DFT results

## Sc₃AlCl₃ in No. 221
DFT-r2SCAN results
phonon-limited resistivity at 300 K along the most conductive direction (r2SCAN): 28.50 μΩ cm
r2SCAN electrical resistivity anisotropy ratio (max/min): 1
electrical resistivity due to phonon scattering at 77 K, calculated with Ziman's formula and the r2SCAN functional: 3.33 μΩ cm
r2SCAN relative temperature coefficient of the electron-phonon resistivity, d(ln ρ)/dT, at 300 K: 0.38 % per K
Drude relaxation time at 300 K (r2SCAN): 21.9 fs
r2SCAN plasma frequency: 2.80 eV